Simulation summary

| formula | system | functional | remark | quadrupole coupling C_Q of ⁶⁷Zn [MHz] | field-gradient asymmetry η |
|---|---|---|---|---|---|
| amorphous gallium zinc oxide with an atomic Ga:Zn ratio of 1:5 | Zn atom (bonded to 4 O; 3.09 Å from the defect) at an O vacancy (charge +2; the missing O was bonded to 4 Zn; nearest metals Zn at 1.6 Å, Zn at 1.9 Å, Zn at 2.2 Å, Zn at 2.5 Å and Zn at 3.1 Å) | r²SCAN | such values missed their lab check; a learned potential made the glass; includes a lasting rearrangement of the glass | 38.9 | 0.38 |